Calculated properties

Formula, Space group, Case, Theory, Result
calcite-type vanadium borate, -, element: V, PBEsol+U+V (U and V by linear response), maximum local magnetic moment (PBEsol+U+V) 1.61 μ_B
tetragonal Mg2GeN2, P4_2/mbc, (110) face, PBEsol, surface formation energy 0.9 J/m2
orthorhombic TiTa3Nb2, Cmmm, (110) face, r²SCAN, surface formation energy 2.3 J/m2
triclinic Ba4Fe4O11, P1, -, r²SCAN, formation energy per atom -2.3 eV per atom
tetragonal MnCo5Ga2, I4/mmm, -, r²SCAN, mass density 8.75 g/cm³; E_compound − E_competing phases 28 meV per atom; E_coh per atom 4.19 eV per atom; N(EF) 0.27 per eV per atom
orthorhombic TiSnO4, Cmmm, vanadium incorporated on the Ti sublattice, "the study of a defect (r2SCAN, against HSE06's band edges)", "energy of formation of the defect with the Fermi energy at the gap centre, in the growth limit that favours it 0.00 eV"
cubic AgSi15C16, I-43m, -, r²SCAN, formation energy per atom -0.1 eV per atom
monoclinic Cu2CdSiTe3S, Cm, -, r2SCAN+rVV10, mass density 5.63 g/cm³; E_compound − E_competing phases 44 meV per atom; E_coh per atom 3.41 eV per atom